Computed values

## SbGa2P3 [I-4m2]
GGA-PBEsol results
remark: doubtful: the cell is unstable against strain in DFT
second-order elastic constant C11: 95.19 GPa
second-order elastic constant C12: 29.99 GPa
second-order elastic constant C13: 53.74 GPa
second-order elastic constant C33: 122.5 GPa
second-order elastic constant C44: -587.5 GPa

## WMnSb2 [P-3m1]
PET-OMat-S (machine-learned potential) results
second-order elastic constant C11: 71.21 GPa
second-order elastic constant C12: 83.67 GPa
second-order elastic constant C13: 72.79 GPa
second-order elastic constant C33: 125.8 GPa
second-order elastic constant C44: 70.37 GPa